DFT results

With SG4, we obtain for CuPbSbTe<sub>3</sub> (space group #11) (remark: doubtful: the gap is so narrow that the bands may be crossed or inverted) a calculated band gap of 0.05 eV.
Calculations on Hf<sub>3</sub>MgN<sub>4</sub> (space group #221) with rSCAN yield a volume of 11.1 Å³ per atom.
Calculations on CoCdF<sub>5</sub> (space group #71) (collinear AFM, moments changing sign from one (001) plane to the next) with SCAN yield a net magnetic moment of 0.00 μB per atom.
With r²SCAN+D3(BJ), we obtain for ordered InAl<sub>0.5</sub>Ga<sub>0.5</sub>Se<sub>3</sub> (space group #160) (-0.75% [11-20] uniaxial strain) a mean electron effective mass of 0.16 electron masses.
Calculations on Ga<sub>3</sub>Ni<sub>4</sub>Ca (space group #166) with DFT (r2SCAN) yield a density of states within about 0.2 eV of the Fermi level of 0.527 states/eV per atom.
With r²SCAN-L, we obtain for VS<sub>2</sub>H (space group #160) a hole mass (harmonic mean over directions) of 1.707 m_e.
With DFT (r2SCAN), we obtain for Cu<sub>5</sub>Ge (space group #155) a density of states within about 0.2 eV of the Fermi level of 0.273 states/eV per atom.
Calculations on Hg<sub>2</sub>Cu<sub>9</sub>Ge (space group #123) with optB88-vdW yield a density of states within about 0.4 eV of the Fermi level of 0.289 states/eV per atom.
Calculations on PbLa<sub>3</sub>N<sub>2</sub> (space group #139) (in the unit cell of La<sub>3</sub>SnN<sub>2</sub>) with DFT (r2SCAN) yield a mean distance to the nearest neighbour of 2.629 Å and a mean distance from the Pb site to its 22 nearest neighbours of 3.937 Å.
Calculations on CdAgSeF (space group #129) with SCAN (remark: doubtful: it includes the strain energy of another functional's geometry) yield a formation energy of -1.00 eV per atom.
Calculations on InB<sub>2</sub>N<sub>3</sub> (space group #176) (at p = 3 GPa) with vdW-DF2 yield a mean electron effective mass of 0.33 electron masses.
With DFT (PBEsol), we obtain for CoPd4 (space group I4/m) (spins ferromagnetic) a formation energy of 0.03 eV per atom.
With r²SCAN0, we obtain for TeAs<sub>2</sub> (space group #164) (+1.5% [1-100] uniaxial strain) (remark: doubtful) a calculated smallest direct gap of 0.752 eV.
With MACE-MPA-0 (machine-learned potential), we obtain for NiSi2P3 (space group Cm) (Cm order) a volume of 17.2 Å³ per atom.
Calculations on VNiO<sub>4</sub> (space group #12) (+1.5% [010] uniaxial strain) with DFT (r2SCAN) yield a volume of 11.0 Å³ per atom.
Calculations on TiNiSi-type CoMnSi (+2% isotropic strain within the (001) plane) with DFT (PBEsol) yield a longest distance from Si to its first shell of neighbours of 2.549 Å and a strain normal to the (001) plane of -1.506 %.